First-principles data

Ga$_6$PAs$_2$Sb$_3$ (space group Cm), neutral Sb$_\text{As}$ center (site 2 of 2), 36-atom cell by r2SCAN → average displacement of first-nearest-neighbor atoms away from the defect site 0.131 Å, maximum host-atom displacement 0.145 Å
Cu$_4$In$_3$Sn (space group Pmm2), neutral In$_\text{Sn}$ center, 32-atom cell by r2SCAN → average displacement of first-nearest-neighbor atoms away from the defect site 0.018 Å, maximum host-atom displacement 0.031 Å
Sc$_4$Pt$_2$PdAg (space group R-3m), neutral V$_\text{Sc}$ center (8-fold site), 32-atom cell by r2SCAN → average displacement of first-nearest-neighbor atoms away from the defect site -0.271 Å, maximum host-atom displacement 1.005 Å
Cu2ZnI4 (space group I-42m), neutral I vacancy, 35-atom cell by r2SCAN → average displacement of first-nearest-neighbor atoms away from the defect site 0.326 Å, maximum host-atom displacement 0.708 Å
TiNiGe (space group P4/nmm), neutral Ti$_\text{Ni}$ center, 24-atom cell by r2SCAN → average displacement of first-nearest-neighbor atoms away from the defect site 0.052 Å, maximum host-atom displacement 0.127 Å
Ti$_5$Al$_2$CN$_2$ (space group R-3m), neutral V$_\text{Ti}$ center (next to 3 C), 40-atom cell by r2SCAN → average displacement of first-nearest-neighbor atoms away from the defect site 0.078 Å, maximum host-atom displacement 0.079 Å
La3GaO (space group C2/m), neutral La vacancy (15-fold site), 30-atom cell by r2SCAN (remark: doubtful: the result may have an error that comes from the set-up or the analysis) → average displacement of first-nearest-neighbor atoms away from the defect site 0.287 Å
CdHg$_2$ZnTe$_4$ (space group R3m), neutral Hg$_\text{Te}$ center (next to 3 Cd and 1 Hg), 32-atom cell by r2SCAN → average displacement of first-nearest-neighbor atoms away from the defect site -0.035 Å, maximum host-atom displacement 1.851 Å
TiNi$_2$Cu (space group P4/mmm), neutral Cu$_\text{Ni}$ center, 32-atom cell by r2SCAN → average displacement of first-nearest-neighbor atoms away from the defect site 0.019 Å, maximum host-atom displacement 0.037 Å
CuIn$_3$As$_2$Se$_2$ (space group P-4m2), neutral As$_\text{Cu}$ center, 32-atom cell by r2SCAN → average displacement of first-nearest-neighbor atoms away from the defect site 0.229 Å, maximum host-atom displacement 0.242 Å
Ra$_2$CuPoO$_6$ (space group Fm-3m), neutral V$_\text{Cu}$ center, 40-atom cell by r2SCAN → average displacement of first-nearest-neighbor atoms away from the defect site 0.141 Å, maximum host-atom displacement 0.141 Å
WPt9Cu2 (space group P4/mmm), neutral Cu-on-Pt antisite (site 3 of 4), 48-atom cell by r2SCAN → average displacement of first-nearest-neighbor atoms away from the defect site -0.028 Å, maximum host-atom displacement 0.036 Å
Mn$_2$V$_2$O$_7$ (manganese pyrovanadate) (space group P-1), neutral v$_\text{V}$ center, 66-atom cell by r2SCAN → average displacement of first-nearest-neighbor atoms away from the defect site 0.256 Å, maximum host-atom displacement 0.905 Å
Mg$_2$GaAl$_3$O$_8$ (space group R3m), neutral Mg$_\text{Al}$ center, 56-atom cell by r2SCAN → average displacement of first-nearest-neighbor atoms away from the defect site 0.118 Å, maximum host-atom displacement 0.139 Å
Zr$_2$MoSi$_2$ (space group P4/mbm), neutral V$_\text{Mo}$ center, 30-atom cell by r2SCAN → average displacement of first-nearest-neighbor atoms away from the defect site 0.047 Å, maximum host-atom displacement 0.079 Å
Ti$_4$AuGaC$_2$ (space group P-6m2), neutral V$_\text{Ti}$ center (site 2 of 2), 32-atom cell by r2SCAN → average displacement of first-nearest-neighbor atoms away from the defect site 0.087 Å, maximum host-atom displacement 0.095 Å
In5AlAs6 (space group Pm), neutral As-on-In antisite (site 3 of 5), 24-atom cell by r2SCAN → average displacement of first-nearest-neighbor atoms away from the defect site -0.017 Å, maximum host-atom displacement 0.135 Å
Ta$_2$VC$_2$Si (space group I4mm), neutral v$_\text{Ta}$ center (5-fold site), 30-atom cell by r2SCAN → average displacement of first-nearest-neighbor atoms away from the defect site -0.015 Å, maximum host-atom displacement 0.071 Å
La5YIn6 (space group C2/m), neutral La vacancy (site 1 of 3), 24-atom cell by r2SCAN (remark: doubtful: the result may have an error that comes from the set-up or the analysis) → average displacement of first-nearest-neighbor atoms away from the defect site -0.209 Å
In$_2$Al$_5$P$_3$Sb$_4$ (space group Cm), neutral Al$_\text{P}$ center (next to 1 Al and 3 In), 42-atom cell by r2SCAN → average displacement of first-nearest-neighbor atoms away from the defect site 0.069 Å, maximum host-atom displacement 0.146 Å
In$_3$P$_2$As (space group P6$_3$mc), neutral P$_\text{As}$ center, 36-atom cell by r2SCAN → average displacement of first-nearest-neighbor atoms away from the defect site -0.061 Å, maximum host-atom displacement 0.066 Å
In2Ga8P5Sb5 (space group Cm), neutral Sb vacancy (site 1 of 5), 40-atom cell by r2SCAN → average displacement of first-nearest-neighbor atoms away from the defect site -0.296 Å, maximum host-atom displacement 0.769 Å
In4AlAs4Sb (space group I-4m2), neutral In-on-As antisite (next to 4 In), 30-atom cell by r2SCAN → average displacement of first-nearest-neighbor atoms away from the defect site 0.107 Å, maximum host-atom displacement 0.132 Å
In4GaNAs4 (space group I-4), neutral In vacancy, 30-atom cell by r2SCAN (remark: doubtful: the result may have an error that comes from the set-up or the analysis) → average displacement of first-nearest-neighbor atoms away from the defect site 0.308 Å